Within r²SCAN, the (100) face of Zn5Se2Te3 (space group Imm2) (6.3 Å film) is found to have an electron affinity of 3.53 eV.
Within vdW-DF-C09, the (001) face of Sn2CuBa (space group Cmcm) (4.6 Å film) is found to have a surface energy of 0.95 J/m2.
The (010) face of CuYBaSe3 (space group P21/m) (8.2 Å film) was studied in vdW-DF-C09 (remark: doubtful: it includes the strain energy of another functional's geometry), where its surface energy equals 0.87 J/m2.
A neutral vacant Cu site in CuRhHf4 (space group P4/mmm) (24-atom cell) was studied in r²SCAN, where its mean outward shift of the defect site's first shell of neighbours equals -0.028 Å and its largest shift of a host atom equals 0.033 Å.
Within GGA-PBEsol, PdPt4Zr (space group Cmcm) is found to have a volume of 15.6 Å³/atom.
Within GGA-PBEsol, a Rh-on-In substitution in indium monoantimonide (1 in 16) (remark: doubtful) is found to have a substitution energy of 1.12 eV.
The (010) face of HgCd3MgTe5 (space group Cm) (6.9 Å film) was studied in GGA-PBEsol, where its ionization energy equals 5.26 eV.
The (100) surface of CaRuNiSi2 (space group I-4m2) (7.9 Å film) was studied in BEEF-vdW, where its density of states within about 0.2 eV of the Fermi level equals 0.492 states/eV per atom.